{"formula": "monoclinic HfO2", "sg": "P21/c, No. 14", "case": "S on the O site adjacent to C on the O site, -2 charge state, on two oxygen sites, the first with 4 hafnium neighbors at 2.14–2.25 Å, the second with 3 at 2.04–2.14 Å", "xc": "r²SCAN", "Q_Hf (Bader, single atom at r = 1.4 Å from the defect centre) [e]": 2.39, "Q_O (Bader, single atom at r = 2.3 Å from the defect centre) [e]": -1.35, "Q_Hf (Bader, single atom at r = 2.8 Å from the defect centre) [e]": 2.57, "Q_Hf (Bader, single atom at r = 3.0 Å from the defect centre) [e]": 2.50, "Q_Hf (Bader, single atom at r = 3.1 Å from the defect centre) [e]": 2.51, "Q_O (Bader, single atom at r = 3.1 Å from the defect centre) [e]": -1.29}